DFT results

1. BN (space group F-43m), interstitial-type Frank partial dislocation, b = 1/3⟨111⟩, ξ = ⟨110⟩, SF plane (111), best core geometry from the search, dipole configuration under periodic boundary conditions, core spacing 12 Å: DFT-r2SCAN (remark: not checked against measurements; the cell has little or no gap, so it may not be converged) shortest B–N bond in the B dislocation core 1.47 angstrom, length of the most extended boron–nitrogen bond at the boron core 1.70 angstrom, shortest B–B bond in the B dislocation core 1.64 angstrom, maximum B–B bond length at the B core 2.02 angstrom